{"compound": "BaSrTi2O6", "space_group": "Fm-3m, no. 225", "system": "(001)-plane biaxial strain: -1.2%", "method": "rigid-ion Morse (force field)", "energy difference ΔE with respect to the unstrained lattice [meV atom⁻¹]": 2.678, "⟨σ∥⟩ (tension positive) [GPa]": -2.923}
{"compound": "Sn3Se2Te", "space_group": "I4/mmm, no. 139", "system": "(100)-plane biaxial strain: -2%", "method": "PET-MAD-S 1.6 (machine-learned potential)", "energy difference ΔE with respect to the unstrained lattice [meV atom⁻¹]": 6.266, "⟨σ∥⟩ (tension positive) [GPa]": -1.752}
{"compound": "GeSiN2O", "space_group": "Cc, no. 9", "system": "(010)-plane biaxial strain: -3%", "method": "PBEsol", "remark": "doubtful", "energy difference ΔE with respect to the unstrained lattice [meV atom⁻¹]": 19.33}
{"compound": "Li3PS4", "space_group": "I-42m, no. 121", "system": "uniaxial strain ε = +2% along [110]", "method": "optB88-vdW", "energy difference ΔE with respect to the unstrained lattice [meV atom⁻¹]": 0.687, "tension-positive uniaxial stress [GPa]": 0.549}